Simulation summary

| formula | theory | remark | energy change on adsorbing a free atom at the step's foot (negative if bound) [eV] |
|---|---|---|---|
| single palladium adatom at the B-type step edge, with its triangular microfacet, on silver (111) | PBEsol | the same calculation in r2SCAN+rVV10 missed its lab check on metal adatoms | -3.810 |
| single Ru adatom at an A step (with a square microfacet) of Re(0001) | PBEsol | the same calculation in r2SCAN+rVV10 missed its lab check on metal adatoms | -8.057 |
| single Ni adatom at an A step (with a square microfacet) of Au(111) | r²SCAN+rVV10 | this method missed its lab check on metal adatoms | -3.859 |
| W/Ir(100), single adatom at a close-packed step | RPBE | the same calculation in r2SCAN+rVV10 missed its lab check on metal adatoms; the adatom is metastable, as it's lower once it enters or rearranges the surface | -7.643 |
| a single Sb adatom at an A step (with a square microfacet) of Rh(111) | RPBE | not checked against measurements | -4.808 |
| single Mo adatom at an A step (with a square microfacet) of Pd(111) | r²SCAN+rVV10 | this method missed its lab check on metal adatoms; the adatom is metastable, as it's lower once it enters or rearranges the surface; functionals disagree on its spin; the slab's magnetism may be an artefact | -4.936 |
| lone aluminum adatom at a B step on Al(111) whose edge has cobalt in every second site | r²SCAN+rVV10 | this method missed its lab check on metal adatoms; the adatom is metastable, as it's lower once it enters or rearranges the surface; the adatom is partly embedded, or the surface buckles under it; the slab's magnetism may be an artefact; the clean slab's structure differs between functionals; the added element's arrangement is assumed | -3.890 |
| single Ta adatom at an A step (with a square microfacet) of Cu(111) | RPBE | the same calculation in r2SCAN+rVV10 missed its lab check on metal adatoms; the adatom is metastable, as it's lower once it enters or rearranges the surface; functionals disagree on its spin | -4.553 |